hydroxylated α-cristobalite SiO₂(101) (single silanols, 4.9 OH/nm²), Nb atom (bonded to 5 F, and to O of the surface) of intact adsorbed NbF5, coverage 0.61 per nm²; r2SCAN ΔSCF on r2SCAN+rVV10 geometries (remark: not checked against measurements; less sure for a transition metal in a compound); initial-state part of BE(Nb 3d5/2) − BE(3d5/2 of Nb bonded to 5 F in NbF₅ gas) -0.27 eV